Relaxed structures from a DFT study of a Si vacancy near the interface of nitrided SiO2 on the polar faces of 4H-SiC

They can include metastable forms and reference structures, such as a clean host or a free molecule. Learned potentials proposed many of the starting structures, and made any amorphous part.

A periodic cell (C83H3N13O62Si121, charge -2, net moment 2 μB), relaxed in HSE06:
282
Lattice="11.0972 0 0 -0.4268 11.089 0 -0.4669 -0.38 26.8402" pbc="T T T"
C 7.989 0.707 0.552
C 2.03 2.068 0.726
C 3.288 7.298 0.703
C 0.204 7.952 0.691
C 10.129 2.946 0.814
C 6.333 6.527 0.765
N 5.006 1.384 0.937
C 1.213 5.067 0.877
N 8.372 8.793 0.902
N 5.405 9.571 0.884
N 10.543 10.976 0.909
N 7.093 3.617 0.983
N 4.193 4.292 0.987
N 9.246 5.832 1.019
N 2.45 10.255 0.954
Si 9.73 1.139 1.329
Si 5.024 7.862 1.313
Si 10.044 9.294 1.317
Si 7.102 10.012 1.279
Si 1.577 0.329 1.379
Si 6.681 1.91 1.368
Si 3.761 2.596 1.385
Si 0.765 3.341 1.444
Si 2.945 5.524 1.445
Si 8.044 7.084 1.425
Si 1.991 8.556 1.35
Si 4.139 10.764 1.386
Si 8.772 4.145 1.452
Si 5.841 4.786 1.456
Si -0.163 6.258 1.484
C 9.681 1.141 3.22
C 6.71 1.863 3.247
C 4.991 7.781 3.214
C 1.991 8.502 3.236
C 10.123 9.245 3.216
C 7.127 10.037 3.194
C 1.577 0.385 3.254
C 3.712 2.599 3.267
C 0.745 3.342 3.3
C 8.827 4.097 3.307
C 5.854 4.838 3.311
C 2.881 5.573 3.302
C -0.122 6.296 3.324
C 7.975 7.065 3.289
C 4.141 10.74 3.26
Si 6.276 0.148 3.895
Si 3.286 0.876 3.905
Si 0.298 1.611 3.896
Si 8.404 2.361 3.903
Si 5.428 3.098 3.911
Si 2.453 3.838 3.927
Si 10.543 4.57 3.934
Si 7.553 5.337 3.94
Si 4.58 6.071 3.926
Si 1.588 6.793 3.924
Si 9.686 7.545 3.92
Si 6.696 8.307 3.882
Si 3.707 9.014 3.883
Si 0.72 9.745 3.885
Si 8.835 10.493 3.862
C 6.276 0.146 5.783
C 3.29 0.88 5.781
C 0.297 1.614 5.77
C 8.407 2.361 5.781
C 5.435 3.103 5.785
C 2.446 3.842 5.796
C 10.542 4.579 5.798
C 7.552 5.335 5.809
C 4.576 6.072 5.803
C 1.584 6.794 5.8
C 9.683 7.542 5.792
C 6.691 8.292 5.779
C 3.707 9.011 5.777
C 0.724 9.741 5.766
C 8.833 10.487 5.754
Si 1.58 0.376 6.401
Si 9.687 1.121 6.399
Si 6.705 1.868 6.431
Si 3.732 2.606 6.412
Si 0.728 3.344 6.408
Si 8.828 4.093 6.417
Si 5.847 4.831 6.438
Si 2.871 5.568 6.434
Si -0.132 6.311 6.423
Si 7.975 7.06 6.434
Si 4.989 7.795 6.438
Si 2.001 8.518 6.432
Si 10.116 9.262 6.418
Si 7.128 10.008 6.425
Si 4.141 10.739 6.424
C 1.583 0.37 8.262
C 9.685 1.119 8.254
C 6.703 1.87 8.309
C 3.743 2.608 8.265
C 0.723 3.348 8.262
C 8.82 4.1 8.277
C 5.84 4.83 8.316
C 2.873 5.567 8.302
C -0.138 6.316 8.288
C 7.976 7.057 8.315
C 4.985 7.79 8.319
C 1.998 8.515 8.306
C 10.119 9.263 8.287
C 7.126 10.005 8.308
C 4.14 10.739 8.3
Si -0.118 -0.096 8.938
Si 7.993 0.642 8.949
Si 2.031 2.091 8.865
Si 10.093 2.844 8.864
Si 7.126 3.6 8.944
Si 1.155 5.095 8.902
Si 9.263 5.815 8.94
Si 4.988 1.372 8.951
Si 4.133 4.321 8.966
Si 6.266 6.557 8.957
Si 3.275 7.291 8.975
Si 0.289 8.035 8.958
Si 8.419 8.788 8.957
Si 5.412 9.513 8.969
Si 2.425 10.244 8.965
C 2.083 2.231 10.645
C 10.076 2.853 10.704
C 10.852 -0.124 10.751
C 7.983 0.655 10.835
C 4.987 1.374 10.842
C 7.131 3.607 10.83
C 1.147 5.121 10.756
C 9.262 5.811 10.831
C 6.269 6.554 10.844
C 8.419 8.781 10.844
C 2.53 10.125 10.791
C 4.147 4.323 10.868
C 3.269 7.267 10.873
C 0.274 8.024 10.857
C 5.42 9.501 10.864
Si 0.729 3.322 11.151
Si 9.745 1.153 11.436
Si 6.692 1.879 11.445
Si 8.863 4.071 11.434
Si 7.986 7.059 11.439
Si 3.672 2.574 11.488
Si 5.855 4.829 11.478
Si 2.836 5.536 11.492
Si -0.127 6.292 11.487
Si 4.975 7.767 11.496
Si 1.965 8.524 11.507
Si 10.148 9.316 11.486
Si 7.13 10.015 11.46
Si 4.108 10.747 11.494
C 0.735 3.305 12.873
C 9.738 1.181 13.327
C 6.683 1.893 13.316
C 8.9 4.059 13.347
C 7.997 7.064 13.305
C 7.116 10.022 13.347
C 3.673 2.605 13.407
C 5.898 4.836 13.388
C 2.819 5.508 13.423
C -0.138 6.258 13.43
C 4.964 7.731 13.416
C 1.952 8.499 13.399
C 10.124 9.32 13.403
C 4.117 10.725 13.394
C 1.56 0.439 13.936
Si 0.399 1.809 13.934
Si 8.423 2.359 13.908
Si 2.197 3.739 13.89
Si -0.366 4.379 13.883
Si 7.657 5.332 13.912
Si 3.667 8.989 13.941
Si 8.829 10.567 13.933
Si 6.251 0.167 13.95
Si 5.41 3.128 13.983
Si 4.544 5.969 14.04
Si 9.683 7.593 13.953
Si 6.697 8.276 13.961
Si 3.273 0.883 14.108
Si 1.555 6.732 14.072
Si 0.722 9.807 14.136
C 0.715 3.377 15.183
H 6.713 8.266 15.443
O 7.93 5.442 15.536
O 8.425 2.204 15.556
O 3.485 8.884 15.571
O 8.597 10.74 15.581
N 6.361 0.421 15.7
O 3.742 1 15.712
O 4.554 5.683 15.691
N 9.507 7.741 15.681
N 5.435 3.13 15.756
N 1.619 6.729 15.87
N 0.735 9.329 15.882
Si 7.98 0.763 16.17
Si 5.149 1.496 16.309
H 0.703 3.387 16.272
Si 2.127 8.368 16.291
Si 8.979 6.29 16.42
Si 5.019 4.502 16.715
O 10.326 5.398 16.732
Si -0.61 8.707 16.727
Si 0.595 6.196 17.171
O 6.101 5.179 17.736
O 7.979 0.877 17.761
O 3.924 3.926 17.823
O 8.223 6.745 17.753
O 0.007 7.603 17.769
O 2.607 8.324 17.826
O 5.028 1.566 17.942
O 9.769 9.626 17.866
Si 6.876 6.346 18.518
O 1.147 5.599 18.616
Si 4.029 2.585 18.73
O 5.974 7.681 18.695
O 0.289 0.628 18.817
O 2.565 1.927 18.915
Si 7.644 0.386 19.242
Si 10.016 10.452 19.215
Si 2.478 8.807 19.333
O 6.049 10.343 19.3
O 2.061 10.368 19.34
Si 1.746 0.703 19.52
Si 5.544 8.849 19.722
O 9.014 -0.239 19.791
O 7.43 5.819 19.942
Si 0.677 6.356 20.005
O 3.957 8.782 19.982
O 7.409 1.718 20.129
O 10.137 6.204 20.135
O 1.447 7.804 20.099
O 4.586 2.814 20.231
O -0.377 9.815 20.576
Si 8.797 5.51 20.743
O 8.914 3.88 20.846
O 1.458 0.855 21.128
O 6.226 8.478 21.135
Si 7.907 2.699 21.32
O 1.174 5.648 21.393
Si 5.115 2.617 21.732
Si 0.224 10.701 21.811
O 6.538 3.378 21.882
O 5.43 1.079 22.162
O 8.566 6.096 22.225
O 7.644 10.407 22.173
O 8.629 1.839 22.492
Si 6.627 9.209 22.494
O 10.55 0.108 22.756
O 3.995 3.123 22.767
O 1.263 9.942 22.801
Si 8.989 0.344 22.999
Si 1.281 5.778 22.99
O 5.347 9.825 23.255
O 7.338 8.142 23.429
Si 5.298 0.244 23.54
O 1.838 4.373 23.533
Si 7.731 6.592 23.49
O 2.322 6.921 23.453
O 6.398 5.697 23.688
O -0.099 6.111 23.75
O 3.742 0.215 23.89
Si 3.185 3.669 24.038
Si 2.038 10.373 24.16
O 8.642 0.03 24.567
O 4.574 7.322 24.652
O 6.161 0.873 24.777
O 4.192 4.692 24.78
Si 5.285 5.875 24.834
O 8.64 6.537 24.804
Si 2.981 7.528 24.788
O 2.553 9.059 24.92
O 1.517 0.152 25.127
O 2.646 2.548 25.069
Si 10.124 6.052 25.11
O -0.046 2.177 25.227
O 8.282 2.37 25.359
Si 7.617 0.869 25.522
O 9.976 4.474 25.48
Si 1.429 1.667 25.697
Si 9.739 2.917 25.845
O 2.552 6.724 26.134
O -0.298 7.148 26.134
O 6.094 5.903 26.219
H 0.789 4.694 26.628

A periodic cell (C83H3N13O62Si121, charge -3, net moment 1 μB), relaxed in HSE06:
282
Lattice="11.0972 0 0 -0.4268 11.089 0 -0.4669 -0.38 26.8402" pbc="T T T"
C 7.99 0.705 0.552
C 2.031 2.066 0.726
C 3.289 7.297 0.705
C 0.205 7.95 0.693
C 10.13 2.944 0.815
C 6.334 6.526 0.767
N 5.006 1.382 0.935
C 1.214 5.065 0.876
N 8.373 8.79 0.901
N 5.406 9.569 0.883
N 10.544 10.974 0.907
N 7.094 3.615 0.98
N 4.194 4.291 0.984
N 9.247 5.831 1.016
N 2.451 10.253 0.951
Si 9.731 1.136 1.334
Si 5.025 7.86 1.32
Si 10.045 9.292 1.322
Si 7.103 10.008 1.285
Si 1.578 0.326 1.384
Si 6.681 1.908 1.372
Si 3.763 2.595 1.391
Si 0.766 3.339 1.449
Si 2.945 5.522 1.449
Si 8.045 7.082 1.429
Si 1.993 8.555 1.355
Si 4.14 10.762 1.391
Si 8.773 4.144 1.457
Si 5.841 4.784 1.459
Si -0.162 6.256 1.489
C 9.682 1.138 3.22
C 6.711 1.86 3.246
C 4.992 7.779 3.216
C 1.992 8.5 3.237
C 10.125 9.243 3.216
C 7.128 10.035 3.195
C 1.578 0.384 3.254
C 3.714 2.597 3.266
C 0.746 3.34 3.299
C 8.828 4.095 3.307
C 5.855 4.837 3.31
C 2.883 5.571 3.303
C -0.121 6.294 3.324
C 7.976 7.063 3.289
C 4.143 10.738 3.26
Si 6.277 0.147 3.901
Si 3.287 0.874 3.911
Si 0.3 1.609 3.903
Si 8.406 2.359 3.909
Si 5.43 3.096 3.915
Si 2.454 3.835 3.933
Si 10.545 4.568 3.94
Si 7.554 5.335 3.946
Si 4.581 6.068 3.933
Si 1.589 6.79 3.93
Si 9.688 7.542 3.926
Si 6.698 8.304 3.888
Si 3.708 9.012 3.89
Si 0.721 9.743 3.893
Si 8.837 10.492 3.869
C 6.278 0.144 5.784
C 3.29 0.877 5.78
C 0.299 1.611 5.771
C 8.409 2.358 5.781
C 5.439 3.101 5.782
C 2.448 3.839 5.796
C 10.543 4.577 5.797
C 7.553 5.332 5.81
C 4.577 6.069 5.805
C 1.585 6.792 5.801
C 9.684 7.539 5.792
C 6.692 8.29 5.78
C 3.708 9.009 5.779
C 0.725 9.739 5.767
C 8.835 10.484 5.755
Si 1.579 0.375 6.421
Si 9.69 1.118 6.41
Si 6.707 1.867 6.438
Si 3.735 2.603 6.419
Si 0.73 3.339 6.42
Si 8.831 4.089 6.425
Si 5.848 4.828 6.446
Si 2.871 5.563 6.443
Si -0.132 6.307 6.431
Si 7.977 7.057 6.442
Si 4.99 7.792 6.444
Si 2.001 8.517 6.438
Si 10.118 9.26 6.429
Si 7.131 10.007 6.433
Si 4.141 10.739 6.43
C 1.579 0.376 8.267
C 9.688 1.117 8.255
C 6.706 1.868 8.31
C 3.751 2.605 8.257
C 0.723 3.345 8.261
C 8.822 4.096 8.28
C 5.84 4.828 8.318
C 2.872 5.562 8.306
C -0.137 6.312 8.291
C 7.976 7.055 8.317
C 4.985 7.788 8.321
C 1.998 8.513 8.308
C 10.12 9.257 8.286
C 7.128 10.003 8.311
C 4.141 10.737 8.3
Si 2.043 2.1 8.908
Si 10.1 2.837 8.872
Si 7.127 3.598 8.949
Si 1.154 5.084 8.915
Si 9.263 5.811 8.944
Si -0.123 -0.103 8.983
Si 8.001 0.641 8.96
Si 4.987 1.375 8.953
Si 4.13 4.312 8.979
Si 6.266 6.554 8.961
Si 3.272 7.288 8.978
Si 0.285 8.034 8.962
Si 8.424 8.787 8.968
Si 5.413 9.513 8.971
Si 2.416 10.253 8.956
C 2.101 2.233 10.648
C 10.086 2.843 10.707
C 10.843 -0.145 10.756
C 7.969 0.661 10.841
C 4.982 1.383 10.841
C 7.134 3.609 10.832
C 1.14 5.126 10.763
C 9.259 5.806 10.833
C 6.266 6.555 10.845
C 8.401 8.76 10.849
C 2.553 10.101 10.787
C 4.164 4.338 10.876
C 3.265 7.27 10.874
C 0.262 8.026 10.858
C 5.416 9.503 10.864
Si 0.767 3.293 11.137
Si 9.763 1.119 11.415
Si 6.685 1.88 11.441
Si 8.874 4.059 11.429
Si 7.979 7.053 11.439
Si 3.641 2.584 11.463
Si 5.859 4.833 11.478
Si 2.833 5.531 11.486
Si -0.129 6.293 11.481
Si 4.972 7.768 11.494
Si 1.951 8.514 11.507
Si 10.131 9.34 11.465
Si 7.132 10.016 11.454
Si 4.115 10.76 11.493
C 0.733 3.311 12.865
C 9.735 1.178 13.323
C 6.679 1.894 13.316
C 8.899 4.057 13.345
C 7.993 7.059 13.309
C 7.114 10.022 13.347
C 3.672 2.612 13.404
C 5.899 4.838 13.392
C 2.818 5.509 13.424
C -0.142 6.259 13.43
C 4.961 7.732 13.416
C 1.947 8.5 13.4
C 10.116 9.317 13.402
C 4.115 10.729 13.393
Si 6.25 0.169 13.944
C 1.56 0.44 13.943
Si 0.395 1.809 13.914
Si 8.425 2.356 13.898
Si 2.194 3.737 13.884
Si -0.366 4.377 13.874
Si 7.657 5.327 13.909
Si 9.68 7.595 13.946
Si 3.664 8.993 13.935
Si 8.829 10.568 13.927
Si 5.403 3.129 13.974
Si 4.542 5.97 14.035
Si 6.696 8.277 13.957
Si 3.269 0.892 14.099
Si 1.551 6.729 14.065
Si 0.712 9.81 14.123
C 0.712 3.377 15.179
H 6.708 8.266 15.441
O 7.929 5.433 15.54
O 8.422 2.205 15.553
O 3.482 8.888 15.569
O 8.594 10.736 15.582
N 6.359 0.42 15.701
O 3.74 1.002 15.71
O 4.555 5.688 15.693
N 9.508 7.733 15.682
N 5.435 3.131 15.757
N 1.617 6.731 15.872
N 0.729 9.332 15.883
Si 7.979 0.763 16.159
Si 5.148 1.496 16.301
H 0.697 3.385 16.268
Si 2.122 8.373 16.281
Si 8.98 6.284 16.415
Si 5.017 4.501 16.706
O 10.324 5.394 16.746
Si -0.612 8.702 16.723
Si 0.594 6.197 17.166
O 6.095 5.176 17.741
O 7.981 0.878 17.756
O 3.923 3.929 17.824
O 8.226 6.737 17.754
O 0.007 7.602 17.775
O 2.603 8.335 17.821
O 5.026 1.564 17.94
O 9.764 9.617 17.87
Si 6.877 6.342 18.511
O 1.149 5.602 18.617
Si 4.03 2.585 18.721
O 5.979 7.681 18.694
O 0.292 0.623 18.812
O 2.565 1.931 18.921
Si 7.648 0.389 19.233
Si 10.015 10.449 19.208
Si 2.479 8.81 19.327
O 6.055 10.343 19.304
O 2.068 10.372 19.357
Si 1.746 0.705 19.519
Si 5.546 8.849 19.718
O 9.019 -0.229 19.793
O 7.426 5.819 19.942
Si 0.676 6.362 19.997
O 3.959 8.78 19.977
O 7.408 1.72 20.126
O 10.135 6.209 20.137
O 1.45 7.809 20.101
O 4.587 2.813 20.227
O -0.38 9.815 20.575
Si 8.795 5.513 20.739
O 8.914 3.883 20.847
O 1.447 0.862 21.127
O 6.223 8.475 21.135
Si 7.907 2.699 21.316
O 1.169 5.655 21.39
Si 5.115 2.615 21.727
Si 0.221 10.702 21.808
O 6.539 3.377 21.881
O 5.432 1.079 22.16
O 8.563 6.099 22.223
O 7.643 10.404 22.171
O 8.63 1.837 22.488
Si 6.624 9.208 22.492
O 10.547 0.103 22.757
O 3.996 3.12 22.764
O 1.264 9.946 22.797
Si 8.986 0.342 22.998
Si 1.278 5.78 22.986
O 5.346 9.826 23.254
O 7.335 8.141 23.429
Si 5.3 0.246 23.539
O 1.84 4.375 23.524
Si 7.73 6.592 23.49
O 2.316 6.924 23.453
O 6.398 5.695 23.687
O -0.102 6.107 23.751
O 3.743 0.218 23.885
Si 3.184 3.669 24.034
Si 2.039 10.376 24.157
O 8.638 0.027 24.565
O 4.572 7.321 24.637
O 6.163 0.873 24.774
O 4.191 4.692 24.774
Si 5.284 5.876 24.833
O 8.64 6.538 24.802
Si 2.98 7.529 24.787
O 2.556 9.062 24.912
O 1.518 0.155 25.122
O 2.642 2.548 25.063
Si 10.124 6.05 25.114
O -0.046 2.177 25.226
O 8.285 2.365 25.356
Si 7.618 0.866 25.528
O 9.972 4.471 25.475
Si 1.429 1.667 25.701
Si 9.739 2.914 25.85
O 2.558 6.727 26.133
O -0.297 7.147 26.132
O 6.089 5.909 26.218
H 0.791 4.691 26.628

A periodic cell (C83H3N13O62Si121, charge -4), relaxed in HSE06:
282
Lattice="11.0972 0 0 -0.4268 11.089 0 -0.4669 -0.38 26.8402" pbc="T T T"
C 7.991 0.706 0.552
C 2.031 2.067 0.726
C 3.29 7.298 0.707
C 0.205 7.951 0.694
C 10.13 2.945 0.816
C 6.332 6.528 0.769
N 5.006 1.382 0.933
C 1.214 5.066 0.875
N 8.373 8.791 0.9
N 5.406 9.568 0.882
N 2.451 10.253 0.949
N 10.545 10.975 0.905
N 7.094 3.617 0.977
N 4.194 4.292 0.982
N 9.247 5.832 1.013
Si 9.732 1.136 1.339
Si 5.025 7.862 1.328
Si 10.045 9.293 1.327
Si 7.103 10.008 1.29
Si 1.578 0.326 1.389
Si 6.68 1.91 1.376
Si 3.764 2.596 1.395
Si 8.045 7.083 1.434
Si 1.993 8.556 1.361
Si 4.14 10.762 1.396
Si 0.766 3.341 1.452
Si 8.772 4.146 1.461
Si 5.841 4.785 1.464
Si 2.945 5.522 1.453
Si -0.162 6.257 1.492
C 9.682 1.139 3.219
C 6.711 1.861 3.245
C 4.992 7.78 3.219
C 1.992 8.501 3.237
C 10.125 9.244 3.216
C 7.128 10.036 3.195
C 1.579 0.384 3.253
C 3.714 2.598 3.266
C 0.746 3.341 3.299
C 8.828 4.096 3.306
C 5.854 4.838 3.31
C 2.883 5.572 3.302
C -0.121 6.295 3.324
C 7.975 7.064 3.289
C 4.143 10.738 3.26
Si 6.277 0.147 3.907
Si 3.287 0.874 3.917
Si 0.301 1.609 3.909
Si 8.405 2.36 3.913
Si 5.43 3.097 3.921
Si 2.454 3.836 3.939
Si 10.544 4.57 3.944
Si 4.581 6.069 3.939
Si 1.59 6.791 3.936
Si 9.688 7.544 3.932
Si 6.697 8.305 3.896
Si 3.708 9.013 3.898
Si 0.722 9.744 3.9
Si 8.837 10.493 3.875
Si 7.554 5.336 3.951
C 6.279 0.144 5.784
C 3.291 0.877 5.78
C 0.3 1.611 5.769
C 8.408 2.36 5.78
C 5.438 3.102 5.782
C 2.448 3.839 5.796
C 10.542 4.579 5.796
C 7.552 5.334 5.811
C 4.576 6.07 5.807
C 1.586 6.792 5.801
C 9.684 7.541 5.793
C 6.692 8.291 5.783
C 3.708 9.01 5.78
C 0.726 9.74 5.767
C 8.835 10.486 5.755
Si 1.582 0.374 6.437
Si 9.691 1.121 6.415
Si 6.707 1.866 6.444
Si 3.733 2.6 6.425
Si 0.728 3.339 6.424
Si 8.83 4.091 6.43
Si -0.131 6.309 6.438
Si 7.978 7.06 6.449
Si 10.121 9.263 6.436
Si 7.131 10.009 6.442
Si 4.14 10.74 6.444
Si 5.847 4.828 6.453
Si 2.87 5.563 6.452
Si 4.988 7.794 6.455
Si 2 8.518 6.452
C 1.587 0.37 8.269
C 9.687 1.121 8.254
C 6.706 1.869 8.311
C 3.749 2.602 8.256
C 0.718 3.348 8.258
C 8.819 4.1 8.28
C 5.837 4.828 8.32
C 2.873 5.561 8.309
C -0.137 6.313 8.293
C 7.976 7.058 8.319
C 4.985 7.789 8.326
C 1.996 8.511 8.307
C 10.123 9.261 8.287
C 7.13 10.004 8.315
C 4.144 10.738 8.3
Si 2.035 2.095 8.91
Si 10.099 2.839 8.873
Si 1.155 5.083 8.92
Si 9.264 5.814 8.947
Si -0.115 -0.095 8.989
Si 8.002 0.642 8.965
Si 4.982 1.367 8.957
Si 7.125 3.597 8.952
Si 4.125 4.304 8.986
Si 6.265 6.556 8.966
Si 3.269 7.293 8.995
Si 0.293 8.04 8.967
Si 8.43 8.792 8.975
Si 5.409 9.516 8.988
Si 2.428 10.241 9.023
C 2.091 2.27 10.638
C 10.081 2.85 10.706
C 10.813 -0.133 10.751
C 7.96 0.666 10.844
C 4.975 1.368 10.84
C 7.133 3.606 10.834
C 1.136 5.135 10.766
C 9.262 5.809 10.834
C 6.272 6.55 10.847
C 2.556 10.098 10.79
C 4.17 4.321 10.88
C 3.274 7.236 10.884
C 0.278 8.035 10.858
C 8.42 8.758 10.853
C 5.449 9.497 10.874
Si 0.761 3.307 11.134
Si 9.75 1.124 11.409
Si 6.67 1.873 11.437
Si 8.872 4.062 11.426
Si 7.984 7.055 11.438
Si 3.636 2.566 11.455
Si 5.858 4.83 11.475
Si 2.841 5.519 11.483
Si -0.122 6.31 11.476
Si 4.973 7.767 11.487
Si 1.992 8.55 11.475
Si 10.15 9.348 11.458
Si 7.144 10.011 11.453
Si 4.08 10.719 11.462
C 0.729 3.314 12.864
C 9.731 1.181 13.321
C 6.676 1.893 13.316
C 8.898 4.06 13.345
C 7.996 7.06 13.311
C 7.122 10.022 13.35
C 3.669 2.606 13.403
C 5.899 4.836 13.393
C 2.82 5.502 13.425
C -0.14 6.262 13.429
C 4.966 7.73 13.416
C 1.954 8.497 13.398
C 10.122 9.319 13.401
C 4.116 10.722 13.39
Si 6.246 0.162 13.933
Si 0.392 1.809 13.91
Si 8.422 2.357 13.893
Si 2.193 3.735 13.881
Si -0.366 4.382 13.871
Si 7.656 5.328 13.906
Si 9.685 7.597 13.939
Si 3.667 8.993 13.93
Si 8.835 10.569 13.923
C 1.554 0.444 13.963
Si 5.399 3.125 13.966
Si 4.543 5.971 14.029
Si 6.697 8.277 13.953
Si 3.269 0.882 14.089
Si 1.556 6.733 14.05
Si 0.721 9.809 14.11
C 0.709 3.384 15.178
H 6.715 8.264 15.439
O 7.926 5.434 15.542
O 8.418 2.21 15.552
O 3.495 8.878 15.572
O 8.603 10.739 15.585
N 6.362 0.416 15.699
O 3.74 0.997 15.71
O 4.559 5.69 15.695
N 9.515 7.731 15.683
N 5.433 3.128 15.755
N 1.617 6.724 15.87
N 0.738 9.329 15.885
Si 7.981 0.765 16.148
Si 5.15 1.491 16.291
H 0.695 3.391 16.268
Si 2.128 8.366 16.268
Si 8.979 6.285 16.41
Si 5.016 4.498 16.697
Si -0.601 8.697 16.718
O 10.317 5.392 16.757
Si 0.594 6.194 17.158
O 6.091 5.169 17.745
O 7.986 0.879 17.751
O 3.922 3.929 17.823
O 8.223 6.738 17.753
O 0.008 7.596 17.781
O 2.606 8.323 17.817
O 5.028 1.56 17.937
O 9.771 9.611 17.872
Si 6.873 6.34 18.503
O 1.147 5.597 18.617
Si 4.031 2.581 18.71
O 5.972 7.677 18.695
O 0.284 0.629 18.819
O 2.564 1.929 18.916
Si 7.647 0.387 19.221
Si 10.012 10.448 19.205
Si 2.476 8.807 19.315
O 6.053 10.342 19.299
O 2.058 10.368 19.346
Si 1.744 0.703 19.511
Si 5.541 8.849 19.711
O 9.013 -0.234 19.79
O 7.421 5.822 19.941
Si 0.672 6.366 19.987
O 3.954 8.787 19.976
O 7.406 1.715 20.122
O 10.131 6.21 20.137
O 1.449 7.81 20.101
O 4.58 2.806 20.224
O -0.385 9.818 20.578
Si 8.791 5.512 20.733
O 8.91 3.881 20.841
O 1.454 0.86 21.123
O 6.217 8.48 21.131
Si 7.902 2.697 21.309
O 1.162 5.659 21.387
Si 5.111 2.613 21.72
Si 0.221 10.706 21.805
O 6.534 3.376 21.874
O 5.432 1.078 22.159
O 8.56 6.09 22.222
O 7.65 10.399 22.172
O 8.623 1.837 22.484
Si 6.625 9.207 22.489
O 10.549 0.115 22.755
O 3.994 3.118 22.761
O 1.26 9.949 22.797
Si 8.986 0.344 22.998
Si 1.273 5.783 22.982
O 5.35 9.828 23.255
O 7.331 8.135 23.422
Si 5.302 0.247 23.54
O 1.839 4.377 23.516
Si 7.729 6.586 23.488
O 2.31 6.926 23.452
O 6.398 5.69 23.688
O -0.105 6.107 23.75
O 3.744 0.218 23.884
Si 3.181 3.669 24.03
Si 2.038 10.378 24.156
O 8.638 0.028 24.563
O 4.57 7.32 24.622
O 6.165 0.876 24.773
O 4.189 4.693 24.768
Si 5.281 5.877 24.832
O 8.64 6.538 24.8
Si 2.979 7.529 24.785
O 2.557 9.063 24.907
O 1.518 0.158 25.119
O 2.638 2.549 25.057
Si 10.123 6.05 25.117
O -0.046 2.178 25.225
O 8.287 2.365 25.353
Si 7.619 0.866 25.532
O 9.97 4.47 25.47
Si 1.428 1.669 25.706
Si 9.739 2.914 25.854
O 2.563 6.729 26.131
O -0.298 7.148 26.131
O 6.082 5.915 26.216
H 0.791 4.693 26.627
